1. Hf2Ta2V3C7 (R-3m), zirconium atom occupying a tantalum lattice site, 25% Zr doping: rMS-RPBEl density of states within about 0.4 eV of the Fermi level 0.388 states/eV per atom
2. Hf4Mn3Ir (Pmmm): vdW-DF-cx density of states within about 0.4 eV of the Fermi level 0.970 states/eV per atom, spin polarisation near the Fermi level -33.19 %, largest spin moment on one atom 0.496 μB
3. Hf2CS (R3m), nitrogen atom occupying a sulfur lattice site, 6.25% N doping: HSEsol density of states within about 0.4 eV of the Fermi level 0.072 states/eV per atom
4. CrMn2AuN (P2): vdW-DF-cx density of states within about 0.4 eV of the Fermi level 0.836 states/eV per atom, largest spin moment on one atom 2.900 μB
5. EuAgP (P63/mmc): HSE06 density of states within about 0.4 eV of the Fermi level 0.042 states/eV per atom, spin polarisation near the Fermi level 91.28 %, largest spin moment on one atom 6.957 μB
6. Pd8InSn2 (Immm): HSEsol density of states within about 0.4 eV of the Fermi level 0.252 states/eV per atom
7. Ba2Ga3Sn (Pmm2), neutral Ba vacancy (next to 10 Ga and 2 Sn), 24-atom cell: r²SCAN density of states within about 0.4 eV of the Fermi level 0.395 states/eV per atom
8. Y2TeSe (P63/mmc), neutral tellurium-on-selenium antisite, simulation box of 32 atoms: r²SCAN density of states within about 0.4 eV of the Fermi level 0.361 states/eV per atom
9. CuAl2O4 (I41/amd), C substituting for Al, 1 in 8: r²SCAN density of states within about 0.4 eV of the Fermi level 0.171 states/eV per atom, spin polarisation near the Fermi level -99.09 %, net spin moment of the cell 3 μB, largest spin moment on one atom 0.627 μB
10. Ba3Cu3Si2 (R-3m), neutral barium-on-copper antisite, simulation box of 32 atoms: GGA-PBEsol density of states within about 0.4 eV of the Fermi level 0.500 states/eV per atom
11. V2FeGa (Ama2): r²SCAN density of states within about 0.4 eV of the Fermi level 0.693 states/eV per atom
12. U3Pt3Sn4 (I-43d): PBEsol+D3(BJ) (remark: not the ground state) density of states within about 0.4 eV of the Fermi level 1.973 states/eV per atom, spin polarisation near the Fermi level 44.29 %, largest spin moment on one atom 0.861 μB
13. HfCoAl2 (P4/mmm), titanium atom occupying a hafnium lattice site, 1 in every 8 substituted: r2SCAN+rVV10 density of states within about 0.4 eV of the Fermi level 0.492 states/eV per atom, spin polarisation near the Fermi level -12.47 %, largest spin moment on one atom 0.846 μB
14. TaNb5W4Mo2 (I4mm): N12 density of states within about 0.4 eV of the Fermi level 0.741 states/eV per atom, energy of mixing from Ta3W2Mo and Nb3W2Mo in the P4/mmm structure -0.337 meV/atom
15. Sc2AsSb (C2/m): optB88-vdW density of states within about 0.4 eV of the Fermi level 0.213 states/eV per atom
16. VTa4NbC6 (P-3m1), neutral V-on-Ta antisite (site 1 of 2), 48-atom cell: r²SCAN density of states within about 0.4 eV of the Fermi level 0.346 states/eV per atom